We ran transition-state theory on CCSD(T)//ωB97M-V on the gas-phase reaction Ca(OiPr)2 → CaH(OiPr) + Me2CO (remark: not checked against measurements; the saddle lies below the separated products) and found that its log10[k∞(200 °C)/s⁻¹] is -4.7, its log10[k∞(300 °C)/s⁻¹] is -0.5 and its log10[k∞(400 °C)/s⁻¹] is 2.5.

When 3-hexyne adsorbed on amorphous MoO3 with 4.1 OH per nm² (a model of molybdenum's native oxide) (1.46 nm² cell, gas at 10 Pa) is calculated with transition-state theory on HSE06-D3(BJ)//r2SCAN+rVV10 (remark: not checked against measurements; one patch of a glass that a learned potential made), the base-10 logarithm of the equilibrium fractional coverage of the intact adsorbate at 250 °C, without reactions is -7.0.